| Formula | Space group | Functional | Result |
|---|---|---|---|
| monoclinic Cs2K2NaReO6 | C2/m, No. 12 | DFT (r2SCAN) | electron effective mass along an axis tilted 3 degrees from [101] 0.70 m₀; effective electron mass in the b direction 2.0 m₀; effective mass of electrons in the [10−1] direction 3.6 m₀ |
| Ag2ClF | Cmce | DFT (r2SCAN) | effective electron mass in the b direction 0.35 m₀; electron mass parallel to the c-axis 0.42 m₀; m_e*[100] 0.55 m₀ |
| monoclinic NaNd2OsO6 | P21/c, No. 14 | DFT (r2SCAN) | effective electron mass in the b direction 1.7 m₀; electron effective mass at 5° from c* 13 m₀ |
| monoclinic C18H12N2NiS2 | P21/c, No. 14 | r2SCAN+rVV10 | electron m* at 13° relative to the c axis 3.0 m₀; effective electron mass in the b direction 6.0 m₀; effective electron mass at 13° to the a* axis 6.2 m₀ |